Crystal, System, Theory, Remark, ¹¹⁵In quadrupole coupling C_Q (eQV_zz/h) [MHz], EFG asymmetry parameter η
amorphous InGaZnO4 of low density (5.24 g/cm³), "In atom (bonded to 6 O at 2.13 to 2.35 Å), defect-free, quenched sample 7", r2SCAN meta-GGA, "such values missed their lab check, which had only other elements; a learned potential made the glass", -163, 0.77